Computed values

| Crystal | Space group | Case | Theory | Remark | Formation enthalpy [eV atom⁻¹] | measured |
|---|---|---|---|---|---|---|
| TiSiCSn | P3m1 | - | DFT-r2SCAN | doubtful | 0.62 | - |
| Ni3ZnO4 | Pm-3m | - | DFT-PBEsol | not the ground state | -0.71 | - |
| MgAg | R-3m | - | DFT-PBE | doubtful: it includes the strain energy of another functional's geometry | -0.09 | MgAg (B2, Pm-3m): formation enthalpy -37.6 kJ/mol |
| Cd5S4Se | Imm2 | - | DFT-PBEsol | - | -0.60 | - |
| ZrHf2S2Se4 | Cm | two-dimensional (2D) nanosheet, 1 ML | rev-vdW-DF2 | doubtful: it includes the strain energy of another functional's geometry | -1.43 | - |
| AlInCTe | R3m | - | revTPSS | doubtful: it includes the strain energy of another functional's geometry | 0.23 | - |
| ordered Ga0.5Al0.5P | Pmn2_1 | - | SCAN | doubtful: it includes the strain energy of another functional's geometry | -0.60 | - |
| NiPtCu6 | P-6m2 | - | DFT-r2SCAN | - | -0.04 | - |
| α-cristobalite GeO2 | P4_12_12 | - | LAK | - | -1.79 | GeO2 (phase not stated): formation enthalpy -551 kJ/mol (298 K) |
| PdNiSi2 | P21 | - | DFT-PBEsol | doubtful: it includes the strain energy of another functional's geometry | -0.41 | - |
| TiSn2SiO8 | Immm | - | MS2 | doubtful: it includes the strain energy of another functional's geometry | -2.38 | - |
| Cd4ZnTe5 | Imm2 | - | DFT-PBE | - | -0.46 | - |